First-principles data

r²SCAN+U shifted to the HSE06 gap gives triclinic Ga₃FeLa₄O₁₂ (P-1) an energy at which direct absorption first reaches 1 per micrometre of 3.99 eV, a calculated blueshift of the absorption onset from the bandgap of 0.21 eV, an energy at which direct absorption first reaches 10 per micrometre of 4.97 eV, a direct absorption coefficient at 589 nm of 0.00 per μm and an ideal solar conversion efficiency of a 0.5 micron thick PV cell without phonon-assisted absorption of 0.1 %.